Computed values

rev-vdW-DF2 run on the reaction Ir(Me-amd)(CO)* → Ir(Me-amd)* + CO* on Ir(111), Me-amd: N,N'-dimethylacetamidinate finished: length of the breaking Ir-C bond in the transition state = 2.47 Å, modulus of the imaginary harmonic frequency of the transition structure on a rigid slab = 141 cm-1, net Bader charge of the adsorbate at the transition state = 0.12 e, change in forward activation energy on including zero-point energy = -0.05 eV
ωB97M-V//ωB97X-D3(BJ) run on gaseous GaBr, name: gallium monobromide finished: vertical IP = 9.61 eV